DFT results

Formula	Symmetry	System	Theory	Remark	Result
ordered InP0.5As0.25Sb0.25	Pmm2, no. 25	substitutional oxygen on the phosphorus site (O_P) (site 3 of 3), 1 in 8	DFT-PBEsol	doubtful: the moment doesn't fit the electron count, so bands are partly filled on this k-mesh	net μ_spin per cell 0.550 Bohr magnetons; maximum atom-resolved spin moment 0.022 Bohr magnetons
Cu3Si2	R-3m	(10-11) surface, 4.6 Å film	DFT-HSE06	-	electron work function 4.3 eV
(11-20) ordered Rb0.5K2.5As surface	P3m1, no. 156	14.4 Å film	DFT-HSE06	doubtful: it includes the strain energy of another functional's geometry	specific surface energy 0.2 J/m²
Pd8Mn	I4/mmm, no. 139	-	DFT-r2SCAN	-	net magnetic moment μ 0.7 μB per atom
(100) Pb2Pd surface	I4/mcm, no. 140	13.8 Å film	DFT-HSE06	doubtful: it includes the strain energy of another functional's geometry	specific surface energy 0.6 J/m²
(110) Ga2Mg surface	I4/mmm, no. 139	4.3 Å film	PBEsol+D3(BJ)	doubtful: it includes the strain energy of another functional's geometry	specific surface energy 1.0 J/m²
Cu15Ni	P-6m2, no. 187	neutral oxygen interstitial (O_i), 48-atom cell, Cu-rich	r2SCAN+rVV10	-	formation energy E_f -0.2 eV
ordered Hf0.5Zr0.5N	P-6m2, no. 187	-	optB88-vdW	-	electronic density of states near the Fermi level (within about 0.4 eV) 0.255 states/eV per atom